First-principles data

[r2SCAN+rVV10] Ca₃PbTi₄O₁₂ (Pm): formation energy per atom = -3.3 eV/atom
[Boltzmann equation in r2SCAN, with O's mass set to 64] BaAuO₂ (C2/m), temperature: 300, mass of: O, mass: 64.0: relative coherence contribution to the lattice thermal conductivity at 300 K (BTE, r2SCAN, one element's mass changed) = 7.78 %, 4-phonon to total scattering rate ratio τ_4ph⁻¹/τ_tot⁻¹ for heat-carrying modes with one element's mass rescaled (phonon BTE, r2SCAN, 300 K) = 10.4 %, κ-weighted median phonon MFP at 300 K with mass substitution on one element (Boltzmann transport, r2SCAN meta-GGA) = 8.9 nm, a-axis lattice thermal conductivity κ_lat at 300 K with mass substitution on one element (r2SCAN, phonon BTE) = 3.54 W/(m·K), b-axis lattice thermal conductivity at 300 K (BTE, r2SCAN) with the atomic mass of one element changed = 1.79 W/(m·K), c-axis lattice thermal conductivity at 300 K from the Boltzmann transport equation in r2SCAN with the atomic mass of one element altered = 1.97 W/(m·K)
[r2SCAN+rVV10] CuN₃(1 1 0) surface (I4₁/amd): specific surface energy = 0.2 J m-2
[r²SCAN] CaPdAl₃ (I4mm): formation energy per atom = -0.6 eV/atom
[Boltzmann equation in the hybrid HSE06, with Si's mass set to 116.2] chalcopyrite MgSiAs₂, temperature: 300, mass of: Si, mass: 116.2: relative coherence contribution to the lattice thermal conductivity at 300 K (BTE, HSE06, mass of one element modified) = 0.86 %, relative contribution of four-phonon processes to the scattering of heat-carrying modes at 300 K, from the HSE06 Boltzmann transport equation with the atomic mass of one element modified = 7.9 %, Λ50% of κL accumulation (300 K, BTE, HSE06, one element's mass changed) = 151.8 nm, lattice thermal conductivity along the a axis at 300 K from the Boltzmann transport equation using HSE06, with the mass of one element altered = 14.09 W/(m·K), HSE06 phonon thermal conductivity in the b direction at 300 K from Boltzmann transport theory with one element's mass artificially altered = 14.09 W/(m·K), c-axis lattice thermal conductivity κl at T = 300 K from Boltzmann transport with the HSE06 hybrid functional and a modified mass for one element = 15.47 W/(m·K)
[r²SCAN] La₅IrSe₄ (I4/m): bulk modulus K = 63 GPa
[r2SCAN+rVV10, for the best-conducting or the mean polarisation] Hf₂Se (P6₃/mmc) (remark: above a zero of ε1 at 0.53 eV that is too damped to count): lowest plasmon energy for the most conductive or the average polarisation = 19.09 eV
[r2SCAN+U] BaW2O6 (C2/m) (remark: without scattering by spins): BTE-calculated LTC along the a axis at 300 K using r2SCAN+U = 4.00 W/(m·K), lattice contribution to the thermal conductivity along b at 300 K (Peierls–Boltzmann equation, r2SCAN with a Hubbard U correction) = 4.37 W/(m·K), r²SCAN+U Boltzmann transport lattice thermal conductivity κ_lat along [001] at 300 K = 2.21 W/(m·K), largest principal value of the r2SCAN+U BTE lattice thermal conductivity tensor at 300 K = 4.37 W/(m·K), r2SCAN+U BTE mean phonon thermal conductivity at 300 K neglecting phonon-isotope scattering = 3.55 W/(m·K)
[anisotropic Eliashberg theory in r2SCAN] CaHgIn₂ (I4/mmm): Tc (anisotropic Eliashberg, r2SCAN) = 1.7 K
[r²SCAN] RbNaCrO4 (P31c), (11-20) surface, no spin: specific surface energy = 0.3 J m-2
[Boltzmann equation in r2SCAN] Li₈GeO₆ (P6₃cm): relative coherence contribution to the lattice thermal conductivity at 300 K (BTE, r2SCAN) = 11.00 %, anisotropy factor κ_lat(max)/κ_lat(min) at T = 300 K from the BTE with the r2SCAN meta-GGA = 1.06, lowest principal lattice thermal conductivity at 300 K from the phonon Boltzmann equation with r2SCAN force constants = 7.23 W/(m·K), r2SCAN Boltzmann-equation mean phonon linewidth relative to frequency at 300 K = 2.30 %, average lattice thermal conductivity at 300 K (r2SCAN) = 7.5 W/(m·K)
[r²SCAN] Ba4In6O13 (Iba2): formation energy per atom = -2.2 eV/atom
[r²SCAN] Th₄CdGa₃ (Imm2): volumetric mass density = 9.74 g/cc, energy above the lowest-energy combination of other phases = 50 meV atom⁻¹, cohesive energy of the solid = 4.61 eV/atom, electronic density of states at the Fermi level N(EF) = 0.57 per eV per atom
[r²SCAN] Ce₆NbO₁₂ (R3̄): formation energy per atom = -3.6 eV/atom
[r2SCAN+U] MgNi₂F₆ (P4₂/mnm): net spin moment = 0.0 μB per atom
[r2SCAN+U] Bi₂NiMnO₆ (C2/c): phonon mean free path at 50% cumulative lattice thermal conductivity at 300 K (BTE, r2SCAN+U) = 22.3 nm, relative weight of four-phonon processes in the scattering of heat-conducting phonons at 300 K (r2SCAN+U Boltzmann transport) = 14.7 %
[r²SCAN] Zr₂Ni₆Cu(1 3 0) surface (C2/m), NM calculation: vacuum work function = 4.2 eV
[HSE06, of the electrons alone, at long wavelengths] Mg₄Ta₂O₉ (P2₁/c): double refraction = 0.042, index of refraction = 1.938
[r²SCAN] Mg₂CdZn₂S₅ (I4̄m2): volumetric mass density = 3.43 g/cc, energy above the lowest-energy combination of other phases = 26 meV atom⁻¹, cohesive energy of the solid = 3.42 eV/atom
[HSE] kesterite Ag₂ZnSnTe₄: theoretical Eg^dir = 0.88 eV
[HSE] Mg6Ge2Si (Immm): lattice thermal conductivity (LTC) along the highest-LTC direction, HSE06-BTE, 300 K = 6.76 W/(m·K)
[r2SCAN+rVV10] As₁₆S₁₇(0 0 1) surface (P2) (remark: perhaps lowered by a distortion): specific surface energy = 0.1 J m-2
[r²SCAN] EuAl₂S₄ (Cccm): V/N = 23 Å³/atom
[r2SCAN+rVV10] Ti8C3N4 (P4332): V/N = 10 Å³/atom